SnGeTeSe (Pm) was studied in DFT (LDA), where its SnGeSe2–SnGeTe2 mixing energy (Pmn21 endmembers as reference) equals 18.07 meV atom⁻¹.